Simulation summary

When a Ga atom (bonded to 4 O; 3.85 Å from the defect) at an O vacancy holding two H (charge +2; as one H on metal and a hydroxyl; the missing O was bonded to 1 In, 1 Ga and 1 Zn; nearest metals Zn at 1.9 Å, Ga at 2.0 Å, In at 2.5 Å, Ga at 2.7 Å and Ga at 3.1 Å) in am-InGaZnO4 is calculated with HSE06 on r²SCAN geometries (remark: such values missed their lab check; a learned potential made the glass), the C_Q(⁷¹Ga) is 29.2 MHz.